At the DFT-LDA level, 3C-SiC (remark: doubtful: it includes the strain energy of another functional's geometry) shows an E − E(R3m) of 0.34 meV/atom.